DFT (r2SCAN) run on CrSc3O6 (space group R-3, #148) finished: E_form = -3.51 eV atom⁻¹
DFT (r2SCAN) run on ScGdRb2O4 (space group P2/c, #13) finished: E_form = -2.88 eV atom⁻¹
r2SCAN+rVV10 run on InAlGe2Se2 (space group R3m) finished: E_form = -0.50 eV atom⁻¹
DFT (r2SCAN) run on Ti2SiSeS (space group P4/nmm, #129) finished: E_form = -1.20 eV atom⁻¹